Calculated properties

- AgCuPdSn in F-43m: DFT (LDA) near-Fermi-level density of states (DOS, window half-width ≈ 0.2 eV) 0.318 states/eV per atom, mean carrier speed at the Fermi energy 10.45 10⁵ m/s
- gold (Au) in #225: LAK near-Fermi-level density of states (DOS, window half-width ≈ 0.2 eV) 0.279 states/eV per atom, mean carrier speed at the Fermi energy 14.31 10⁵ m/s, G_VRH 11.69 GPa, Young's modulus (Voigt–Reuss–Hill average) 33.76 GPa, c11 110.2 GPa, c12 95.73 GPa [experiment: shear modulus 27.6 GPa (polycrystal, wire, torsional vibration), Young's modulus 74.5 GPa (fcc), C11 192.44 GPa (single crystal, 296.5 K), C12 162.98 GPa (single crystal, 296.5 K)]
- Pb3PSb in #156, at 2 GPa: DFT-PBEsol near-Fermi-level density of states (DOS, window half-width ≈ 0.2 eV) 0.294 states/eV per atom
- PbHgTe2 in #166, at 1 GPa: WC near-Fermi-level density of states (DOS, window half-width ≈ 0.2 eV) 0.368 states/eV per atom, mean carrier speed at the Fermi energy 6.931 10⁵ m/s
- TaWS2Se2 in P3m1, +1.5% uniaxial strain along [11-20]: PBE+D3(BJ) near-Fermi-level density of states (DOS, window half-width ≈ 0.2 eV) 0.427 states/eV per atom, energy difference ΔE with respect to the unstrained lattice 2.328 meV atom⁻¹, applied uniaxial stress (σ > 0 for tension) 2.627 GPa
- rock-salt VC in Fm-3m: DFT-PBEsol near-Fermi-level density of states (DOS, window half-width ≈ 0.2 eV) 0.542 states/eV per atom, mean carrier speed at the Fermi energy 4.827 10⁵ m/s
- AlBAs2 in P-6m2: DFT-PBEsol (remark: doubtful) near-Fermi-level density of states (DOS, window half-width ≈ 0.2 eV) 0.055 states/eV per atom
- AuCuSn8 in C222: DFT-r2SCAN (remark: doubtful) near-Fermi-level density of states (DOS, window half-width ≈ 0.2 eV) 0.415 states/eV per atom
- TiTaAl4 in Amm2, -3% uniaxial strain along [010], other dimensions held: DFT-PBEsol near-Fermi-level density of states (DOS, window half-width ≈ 0.2 eV) 0.415 states/eV per atom, energy difference ΔE with respect to the unstrained lattice 10.26 meV atom⁻¹, applied uniaxial stress (σ > 0 for tension) -7.155 GPa
- InGaNAs in R3m: PW91+SOC (remark: doubtful: the k-mesh, or the interpolation on it, may be too coarse) near-Fermi-level density of states (DOS, window half-width ≈ 0.2 eV) 0.101 states/eV per atom
- Ti2CN in #166, +2.25% biaxial strain in the (0001) plane: DFT-r2SCAN near-Fermi-level density of states (DOS, window half-width ≈ 0.2 eV) 0.303 states/eV per atom, mean carrier speed at the Fermi energy 6.334 10⁵ m/s
- CuSnO2, freestanding sheet: DFT-PBE (remark: doubtful) near-Fermi-level density of states (DOS, window half-width ≈ 0.2 eV) 0.233 states/eV per atom
- Ti3Mo5 in #12, on the lattice of W3Mo5: DFT (LDA) near-Fermi-level density of states (DOS, window half-width ≈ 0.2 eV) 1.097 states/eV per atom
- ZrTaC2 in #166: WC near-Fermi-level density of states (DOS, window half-width ≈ 0.2 eV) 0.286 states/eV per atom, mean carrier speed at the Fermi energy 7.174 10⁵ m/s
- LaPt2GeSi in #25, +3% biaxial strain in the (100) plane: DFT-PBE near-Fermi-level density of states (DOS, window half-width ≈ 0.2 eV) 0.559 states/eV per atom, energy difference ΔE with respect to the unstrained lattice 21.84 meV atom⁻¹, average in-plane stress (tensile positive) 5.461 GPa
- Hf2ZrCr2N5 in #160, +1.5% biaxial strain in the (0001) plane, other dimensions held: DFT-PBEsol near-Fermi-level density of states (DOS, window half-width ≈ 0.2 eV) 0.307 states/eV per atom, electron spin polarization in an energy window around E_F -14.36 %, maximum site-projected spin moment 2.451 μ_B, energy difference ΔE with respect to the unstrained lattice 8.813 meV atom⁻¹, average in-plane stress (tensile positive) 9.165 GPa